crystal & space group & theory & remark & ΔE$_f$ [eV/atom] \\
\hline
AgCu$_7$ & P-6m2, no. 187 & SevenNet-l3i5 (machine-learned potential) & - & 0.05 \\
Sn$_2$Ta & P6$_4$22, no. 181 & MACE-MPA-0 (machine-learned potential) & - & 0.11 \\
Au3Te6BrCl2 & P1 & DFT-r2SCAN & doubtful: it includes the strain energy of another functional's geometry & -0.30 \\
RhZr$_3$ & Pm-3n, no. 223 & DFT-HSE06 & doubtful: it includes the strain energy of another functional's geometry & -0.36 \\
SnNi$_2$Y$_2$ & Immm, no. 71 & DFT-PBEsol & - & -0.63 \\
GaIrNbLi & F-43m, no. 216 & DFT-r2SCAN & - & -0.67 \\
PtPdCo$_6$Cr$_8$ & P2/m, no. 10 & DFT-PBEsol & - & 0.24 \\
GaZn$_3$Sr & I4mm, no. 107 & DFT-HSE06 & doubtful: it includes the strain energy of another functional's geometry & -0.27 \\
CaAg2SnS4 & I-42m & DFT-PBEsol & - & -0.69 \\
ordered MgSnP$_{1.5}$As$_{0.5}$ & C2, no. 5 & DFT-HSE06 & - & -0.39 \\
LuAl2CNO & R-3m & MACE-MPA-0+D3(BJ) (machine-learned potential) & - & -1.77 \\
C$_{14}$H$_8$Te$_2$ & P2$_1$/c, no. 14 & HSE06+D3(BJ) & - & 0.14 \\